Task: estimate the result of a mean-field microkinetic model on RPBE//rev-vdW-DF2 (worse than guessing on published processes) for the thermal AB cycle for Ir ALD on Ir(100) (A: (MeCp)Ir(chd), B: CH₃OH) (doses: 10 Pa for 2 s then 100 Pa for 10 s, with 5 s purges, chd: 1,3-cyclohexadiene) (remark: this model missed its lab check; the precursor already loosens a ligand as it lands; the model has no sink for the precursor's carbon, so any that stays limits growth; no growth of Ir, with solid C favoured; that may be false, as this functional puts deposition too far uphill).
Answer: net growth per cycle (GPC) of Ir at 200 °C 0.00 atoms/nm², net growth per cycle (GPC) of Ir at 300 °C 0.00 atoms/nm² and net growth per cycle (GPC) of Ir at 400 °C 0.00 atoms/nm²